{"compound": "oxidation of the Si–Ge linkage in the SiGe model compound SiH₂(OH)–Ge(SiH₃)₃ with AcOOH in H2O", "system": "1 M etchant plus 3 more explicit water molecules, one-step oxidation channel, not the lowest channel identified", "method": "PBE0-D3(BJ)/SMD//B3LYP-D4", "remark": "this method missed its lab check; ωB97M-V's barriers for Ge and SiGe are far above those from measured etch rates", "Gibbs free energy barrier at 25 °C (largest rise from the reactants or any preceding minimum) [kJ mol⁻¹]": 95.2}
{"compound": "aqueous cleavage of the Si-O bond of Si(OPO(OH)2)(OSiH3)2-OSiH3 (a cluster model of SiO2) by OH⁻", "system": "microsolvated by 3 extra waters, 1 mol/L etchant, associative route, not the most favorable path found", "method": "LC-ωPBE-D3(BJ)/SMD//B3LYP-D4", "remark": "this method missed its lab check", "Gibbs free energy barrier at 25 °C (largest rise from the reactants or any preceding minimum) [kJ mol⁻¹]": 48.3}
{"compound": "aqueous cleavage of the Sn-O bond of Sn(OH)3-OSn(OH)2CH3 (a cluster model of a tin-oxo resist) by HF2⁻", "system": "3 further explicit waters, etchant at 1 mol/L, a second alternative to the lowest path found, a path on which the metal first binds the new group", "method": "ωB97M-V/C-PCM//B3LYP-D4", "remark": "this method missed its lab check; the metal has fewer neighbors than in many solids, so may react far more easily than its film; the metal may hold too few waters; ωB97M-V's barriers on metals are below measured ones; forms with a further bridge, which can be much lower, were left out", "Gibbs free energy barrier at 25 °C (largest rise from the reactants or any preceding minimum) [kJ mol⁻¹]": 60.3}
{"compound": "aqueous SiF₃-GeH₃ + HF₂⁻ reaction (Si–Ge cleavage, SiGe cluster model)", "system": "3 extra explicit H2O, [etchant] = 1 M, associative pathway", "method": "LC-ωPBE-D3(BJ)/SMD//B3LYP-D4", "remark": "this method missed its lab check; ωB97M-V's barriers for Ge and SiGe are far above those from measured etch rates", "Gibbs free energy barrier at 25 °C (largest rise from the reactants or any preceding minimum) [kJ mol⁻¹]": 59.9, "log10 of the pseudo-first-order Eyring rate constant per bond in s⁻¹ at 25 °C and 1 mol/L etchant": 2.3}
{"compound": "aqueous GeCl₃-OGeH₃ + OH⁻ reaction (Ge–O cleavage, GeO₂ cluster model)", "system": "3 extra explicit H2O, [etchant] = 1 M, associative pathway", "method": "LC-ωPBE-D3(BJ)/SMD//B3LYP-D4", "remark": "this method missed its lab check", "Gibbs free energy barrier at 25 °C (largest rise from the reactants or any preceding minimum) [kJ mol⁻¹]": 50.1, "log10 of the pseudo-first-order Eyring rate constant per bond in s⁻¹ at 25 °C and 1 mol/L etchant": 4.0}
{"compound": "solution-phase oxidation by HO₂⁻ of the Ge–Si linkage in GeH₂(SiH₃)–SiH₃ (a cluster mimicking SiGe, with water as solvent)", "system": "1 further explicit water, etchant at 1 mol/L, an alternative to the lowest path found, multistep oxidation", "method": "LC-ωPBE-D3(BJ)/SMD//B3LYP-D4", "remark": "this method missed its lab check; rough, as a constrained structure stands in for a saddle; with so few waters the separated reactants lie too high, so the etchant seems too reactive; ωB97M-V's barriers for Ge and SiGe are far above those from measured etch rates", "Gibbs free energy barrier at 25 °C (largest rise from the reactants or any preceding minimum) [kJ mol⁻¹]": 74.5}
{"compound": "cleavage of the Y–O bond by HF in water for the Y(OH)₂(H₂O)-OY(OH)₂(H₂O) cluster model of Y₂O₃", "system": "3 addl. explicit H2O, 1 M etchant, alt. path (not lowest found), ligand association at the metal first", "method": "ωB97M-V/SMD//B3LYP-D4", "remark": "this method missed its lab check; the metal has fewer neighbors than in many solids, so may react far more easily than its film; the metal may hold too few waters; ωB97M-V's barriers on metals are below measured ones; forms with a further bridge, which can be much lower, were left out", "Gibbs free energy barrier at 25 °C (largest rise from the reactants or any preceding minimum) [kJ mol⁻¹]": 40.3}
{"compound": "aqueous-phase reaction of HF₂⁻ with the hydrogen-terminated Si10 cage that cleaves the SiF₂-Si bond at an edge site representing the (100) surface", "system": "3 extra explicit H2O, [etchant] = 1 M, associative pathway", "method": "PBE0-D3(BJ)/SMD//B3LYP-D4", "remark": "this method missed its lab check; rough, as its top isn't a saddle", "Gibbs free energy barrier at 25 °C (largest rise from the reactants or any preceding minimum) [kJ mol⁻¹]": 53.2, "log10 of the pseudo-first-order Eyring rate constant per bond in s⁻¹ at 25 °C and 1 mol/L etchant": 3.5}
{"compound": "the aqueous oxidation of the Si-Si bond of Si(OH)3-SiH3 (a cluster model of silicon) by Br2", "system": "3 further explicit waters, etchant at 1 mol/L, one-step oxidation", "method": "PBE0-D3(BJ)/SMD//B3LYP-D4", "remark": "this method missed its lab check", "Gibbs free energy barrier at 25 °C (largest rise from the reactants or any preceding minimum) [kJ mol⁻¹]": 54.9, "log10 of the pseudo-first-order Eyring rate constant per bond in s⁻¹ at 25 °C and 1 mol/L etchant": 3.2}
{"compound": "cleavage of the Si–N bond by H₃PO₄ in water for the Si(NH₂)₃-N(CH₃)SiH₃ cluster model of SiCN", "system": "3 extra explicit H2O, [etchant] = 1 M, associative pathway", "method": "PBE0-D3(BJ)/SMD//B3LYP-D4", "remark": "this method missed its lab check; probably overstates the barrier, as another protonated group would leave first; ωB97M-V's Si-N barriers are far below those from measured etch rates", "Gibbs free energy barrier at 25 °C (largest rise from the reactants or any preceding minimum) [kJ mol⁻¹]": 42.4, "log10 of the pseudo-first-order Eyring rate constant per bond in s⁻¹ at 25 °C and 1 mol/L etchant": 5.4}
{"compound": "Si-N acid hydrolysis of Si(NHSiH₃)(OSiH₃)(OH)-NHSiH₃ (SiON cluster model) by H₃O⁺(aq)", "system": "3 extra explicit H2O, [etchant] = 1 M, associative pathway", "method": "r2SCAN-D4/SMD//B3LYP-D4", "remark": "this method missed its lab check; ωB97M-V's Si-N barriers are far below those from measured etch rates", "Gibbs free energy barrier at 25 °C (largest rise from the reactants or any preceding minimum) [kJ mol⁻¹]": 50.6, "log10 of the pseudo-first-order Eyring rate constant per bond in s⁻¹ at 25 °C and 1 mol/L etchant": 3.9}
{"compound": "H₃O⁺-mediated Si–N hydrolysis in the SiN_x cluster model Si(NHSiH₃)₂(NH₂)-NH₂ in aqueous acid", "system": "microsolvated by 3 extra waters, 1 mol/L etchant, associative route, not the most favorable path found", "method": "PBE0-D3(BJ)/SMD//B3LYP-D4", "remark": "this method missed its lab check; ωB97M-V's Si-N barriers are far below those from measured etch rates", "Gibbs free energy barrier at 25 °C (largest rise from the reactants or any preceding minimum) [kJ mol⁻¹]": 30.3}
{"compound": "P–O bond cleavage in PO(OH)₂-OSi(OH)₃ (a cluster model of phosphosilicate glass) by HF in aqueous solution", "system": "3 extra explicit H2O, [etchant] = 1 M, associative pathway", "method": "ωB97M-V/SMD//B3LYP-D4", "remark": "this method missed its lab check", "Gibbs free energy barrier at 25 °C (largest rise from the reactants or any preceding minimum) [kJ mol⁻¹]": 106.0, "log10 of the pseudo-first-order Eyring rate constant per bond in s⁻¹ at 25 °C and 1 mol/L etchant": -5.8, "log10 k_Eyring (second order, per bond, k in L mol⁻¹ s⁻¹, dilute limit, 25 °C)": -5.5}
{"compound": "scission of the Si-N bond of SiF₃-N(SiH₃)₂ (a Si3N4 model cluster) by HF₂⁻ in aqueous solution", "system": "microsolvated by 3 extra waters, 1 mol/L etchant, associative route, not the most favorable path found", "method": "DLPNO-CCSD(T)/CBS//B3LYP-D4 plus ωB97M-V/SMD solvation", "remark": "this method missed its lab check; rough, as a constrained structure stands in for a saddle; ωB97M-V's Si-N barriers are far below those from measured etch rates", "Gibbs free energy barrier at 25 °C (largest rise from the reactants or any preceding minimum) [kJ mol⁻¹]": 43.5}
{"compound": "the aqueous cleavage of the Ge-Ge bond of GeH(SiH3)2-GeH3 (a cluster model of SiGe) by HF2⁻", "system": "3 further explicit waters, etchant at 1 mol/L, direct path with no adduct", "method": "ωB97M-V/SMD//B3LYP-D4", "remark": "this method missed its lab check; ωB97M-V's barriers for Ge and SiGe are far above those from measured etch rates", "Gibbs free energy barrier at 25 °C (largest rise from the reactants or any preceding minimum) [kJ mol⁻¹]": 161.5, "log10 of the pseudo-first-order Eyring rate constant per bond in s⁻¹ at 25 °C and 1 mol/L etchant": -15.5, "log10 k_Eyring (second order, per bond, k in L mol⁻¹ s⁻¹, dilute limit, 25 °C)": -15.5}
{"compound": "H₃O⁺-mediated Si–O bond hydrolysis in Si(OSiH₃)₂(OCH₃)–OSiH₃ (SiO₂ cluster model) in aqueous solution", "system": "microsolvated by 3 extra waters, 1 mol/L etchant, associative route, not the most favorable path found", "method": "ωB97M-V/C-PCM//B3LYP-D4", "remark": "this method missed its lab check; probably too high, as the hydronium must stay beside the bond", "Gibbs free energy barrier at 25 °C (largest rise from the reactants or any preceding minimum) [kJ mol⁻¹]": 99.1}
{"compound": "the aqueous cleavage of the Si-C bond of Si(NH2)3-CH2SiH3 (a cluster model of SiCN) by OH⁻", "system": "3 further explicit waters, etchant at 1 mol/L, associative path", "method": "ωB97M-V/C-PCM//B3LYP-D4", "remark": "this method missed its lab check", "Gibbs free energy barrier at 25 °C (largest rise from the reactants or any preceding minimum) [kJ mol⁻¹]": 106.5, "log10 of the pseudo-first-order Eyring rate constant per bond in s⁻¹ at 25 °C and 1 mol/L etchant": -5.9}
{"compound": "reaction Si(OH)₃-OHf(OH)₃ + HF₂⁻ (aqueous Si–O cleavage, Hf silicate cluster model)", "system": "3 extra explicit H2O, [etchant] = 1 M, associative pathway", "method": "r2SCAN-D4/SMD//B3LYP-D4", "remark": "this method missed its lab check; the metal has fewer neighbors than in many solids, so may react far more easily than its film; the metal may hold too few waters; forms with a further bridge, which can be much lower, were left out", "Gibbs free energy barrier at 25 °C (largest rise from the reactants or any preceding minimum) [kJ mol⁻¹]": 59.4, "log10 of the pseudo-first-order Eyring rate constant per bond in s⁻¹ at 25 °C and 1 mol/L etchant": 2.4}
{"compound": "the aqueous cleavage of the B-N bond of B(OH)2-NHB(NH2)2 (a cluster model of boron nitride) by water (helped by H3PO4)", "system": "3 further explicit waters, etchant at 1 mol/L, associative path", "method": "ωB97M-V/C-PCM//B3LYP-D4", "remark": "this method missed its lab check", "Gibbs free energy barrier at 25 °C (largest rise from the reactants or any preceding minimum) [kJ mol⁻¹]": 46.6, "log10 of the pseudo-first-order Eyring rate constant per bond in s⁻¹ at 25 °C and 1 mol/L etchant": 4.6}
{"compound": "HO₂⁻ oxidation of the silicon–hydrogen bond of SiHF₂-H in aqueous medium", "system": "3 extra explicit H2O, [etchant] = 1 M, multistep oxidation pathway", "method": "LC-ωPBE-D3(BJ)/SMD//B3LYP-D4", "remark": "this method missed its lab check", "Gibbs free energy barrier at 25 °C (largest rise from the reactants or any preceding minimum) [kJ mol⁻¹]": 104.7, "log10 of the pseudo-first-order Eyring rate constant per bond in s⁻¹ at 25 °C and 1 mol/L etchant": -5.5}
{"compound": "hydrolysis of the Si–Ge bond in the SiGe cluster model SiH(GeH₃)₂-GeH₃ by H2O in aqueous solution", "system": "associative reaction in pure water with 3 more waters included explicitly", "method": "ωB97M-V/SMD//B3LYP-D4", "remark": "this method missed its lab check; ωB97M-V's barriers for Ge and SiGe are far above those from measured etch rates", "Gibbs free energy barrier at 25 °C (largest rise from the reactants or any preceding minimum) [kJ mol⁻¹]": 119.6, "decadic logarithm of the Eyring–Polanyi rate per bond in s⁻¹ at 25 °C in neat water": -8.2}
{"compound": "the aqueous cleavage of the Al-N bond of [Al(OH)3-NH2]⁻ (a cluster model of AlN in an alkali) by H3PO4", "system": "3 further explicit waters, etchant at 1 mol/L, a path on which the metal first binds the new group", "method": "ωB97M-V/SMD//B3LYP-D4", "remark": "this method missed its lab check; the metal has fewer neighbors than in many solids, so may react far more easily than its film; the metal may hold too few waters; ωB97M-V's barriers on metals are below measured ones", "Gibbs free energy barrier at 25 °C (largest rise from the reactants or any preceding minimum) [kJ mol⁻¹]": 22.0, "log10 of the pseudo-first-order Eyring rate constant per bond in s⁻¹ at 25 °C and 1 mol/L etchant": 8.9}
{"compound": "H₃PO₄-assisted Si-N hydrolysis step in aqueous etching of SiCN (modeled by the Si(NH₂)₃-NHCH₃ cluster)", "system": "1 M etchant plus 3 more explicit water molecules, associative channel, second alternative to the lowest channel identified", "method": "ωB97M-V/C-PCM//B3LYP-D4", "remark": "this method missed its lab check; ωB97M-V's Si-N barriers are far below those from measured etch rates", "Gibbs free energy barrier at 25 °C (largest rise from the reactants or any preceding minimum) [kJ mol⁻¹]": 53.2}
{"compound": "Si–N bond-breaking step in wet etching of silicon nitride by aqueous HF₂⁻ (Si(OH)-NH at one corner of a Si₄(NH)₆ cage cluster, H at the others)", "system": "direct reaction in 1 M etchant without forming an adduct, 3 extra explicit solvent waters", "method": "ωB97M-V/C-PCM//B3LYP-D4", "remark": "this method missed its lab check; ωB97M-V's Si-N barriers are far below those from measured etch rates", "Gibbs free energy barrier at 25 °C (largest rise from the reactants or any preceding minimum) [kJ mol⁻¹]": 57.8, "log10 of the pseudo-first-order Eyring rate constant per bond in s⁻¹ at 25 °C and 1 mol/L etchant": 2.7}
{"compound": "the aqueous cleavage of the Si-O bond of Si(OH)-O at a corner of the cage Si4O6, whose other corners bear H (a cluster model of SiO2) by water", "system": "3 further explicit waters, in pure water, associative path", "method": "ωB97M-V/C-PCM//B3LYP-D4", "remark": "this method missed its lab check", "Gibbs free energy barrier at 25 °C (largest rise from the reactants or any preceding minimum) [kJ mol⁻¹]": 72.0, "decadic logarithm of the Eyring–Polanyi rate per bond in s⁻¹ at 25 °C in neat water": 0.2}
{"compound": "aqueous cleavage of the Si-N bond of Si(NH2)3-NHSiH3 (a cluster model of silicon nitride) by HO2⁻ (keeping its O-O bond)", "system": "3 extra explicit H2O, [etchant] = 1 M, associative pathway", "method": "ωB97M-V/C-PCM//B3LYP-D4", "remark": "this method missed its lab check; ωB97M-V's Si-N barriers are far below those from measured etch rates", "Gibbs free energy barrier at 25 °C (largest rise from the reactants or any preceding minimum) [kJ mol⁻¹]": 68.3, "log10 of the pseudo-first-order Eyring rate constant per bond in s⁻¹ at 25 °C and 1 mol/L etchant": 0.8}
{"compound": "aqueous cleavage of the Si-O bond of Si(OH)3-OAl(OH)3⁻ (a cluster model of a silicate of Al) by HF", "system": "microsolvated by 3 extra waters, 1 mol/L etchant, associative route, not the most favorable path found", "method": "ωB97M-V/C-PCM//B3LYP-D4", "remark": "this method missed its lab check; the metal has fewer neighbors than in many solids, so may react far more easily than its film; the metal may hold too few waters; forms with a further bridge, which can be much lower, were left out", "Gibbs free energy barrier at 25 °C (largest rise from the reactants or any preceding minimum) [kJ mol⁻¹]": 70.9}
{"compound": "scission of the Si-N bond of Si(NH₂)₃-NH₂ (a Si3N4 model cluster) by HF₂⁻ in aqueous solution", "system": "microsolvated by 3 extra waters, 1 mol/L etchant, associative route, not the most favorable path found", "method": "LC-ωPBE-D3(BJ)/SMD//B3LYP-D4", "remark": "this method missed its lab check; ωB97M-V's Si-N barriers are far below those from measured etch rates", "Gibbs free energy barrier at 25 °C (largest rise from the reactants or any preceding minimum) [kJ mol⁻¹]": 42.0}
{"compound": "aqueous cleavage of the B-O bond of B(OH)2-OSi(OH)3 (a cluster model of borosilicate glass) by HF with H3PO4", "system": "associative route in 1 M pre-associated etchant with 3 extra explicit solvent waters, an alternative to the lowest-lying route located", "method": "LC-ωPBE-D3(BJ)/SMD//B3LYP-D4", "remark": "this method missed its lab check", "Gibbs free energy barrier at 25 °C (largest rise from the reactants or any preceding minimum) [kJ mol⁻¹]": 64.4}
{"compound": "germanium–hydrogen bond cleavage in GeF₃-H by HF under aqueous conditions", "system": "microsolvated by 3 extra waters, 1 mol/L etchant, associative route, not the most favorable path found", "method": "r2SCAN-D4/SMD//B3LYP-D4", "remark": "this method missed its lab check; rough, as a constrained structure stands in for a saddle; ωB97M-V's barriers for Ge and SiGe are far above those from measured etch rates", "Gibbs free energy barrier at 25 °C (largest rise from the reactants or any preceding minimum) [kJ mol⁻¹]": 74.9}
{"compound": "the aqueous oxidation of the Si-Ge bond of Si(SiH3)2(OH)-GeH3 (a cluster model of SiGe) by HO2⁻", "system": "3 further explicit waters, etchant at 1 mol/L, multistep oxidation", "method": "LC-ωPBE-D3(BJ)/SMD//B3LYP-D4", "remark": "this method missed its lab check; ωB97M-V's barriers for Ge and SiGe are far above those from measured etch rates", "Gibbs free energy barrier at 25 °C (largest rise from the reactants or any preceding minimum) [kJ mol⁻¹]": 44.6, "log10 of the pseudo-first-order Eyring rate constant per bond in s⁻¹ at 25 °C and 1 mol/L etchant": 5.0}
{"compound": "hydrolysis of the Si–Ge bond in the SiGe cluster model Si(OH)₃-GeH₃ by H2O in aqueous solution", "system": "associative reaction in pure water with 3 more waters included explicitly", "method": "LC-ωPBE-D3(BJ)/SMD//B3LYP-D4", "remark": "this method missed its lab check; ωB97M-V's barriers for Ge and SiGe are far above those from measured etch rates", "Gibbs free energy barrier at 25 °C (largest rise from the reactants or any preceding minimum) [kJ mol⁻¹]": 94.4, "decadic logarithm of the Eyring–Polanyi rate per bond in s⁻¹ at 25 °C in neat water": -3.7}